DFT results

r2SCAN with a full core hole gives an O atom (neighbours Zn at 1.96 Å (which has 4 O), Zn at 1.98 Å (4 O), In at 2.19 Å (6 O), In at 2.22 Å (4 O); 2.51 Å from the defect) at an O vacancy (charge 0; the missing O was bonded to 2 In and 1 Zn; nearest metals In at 1.6 Å, In at 1.7 Å, Zn at 2.2 Å, Ga at 3.2 Å and Zn at 3.3 Å) in low-density a-InGaZnO4 model with ρ = 5.24 g·cm⁻³ (remark: such values missed their lab check; a learned potential made the glass) an O K-edge XANES onset shift (same atom, with defect minus without) of -0.16 eV and an E_centroid(with defect) − E_centroid(without defect) for the same atom's O K-edge absorption of -0.10 eV.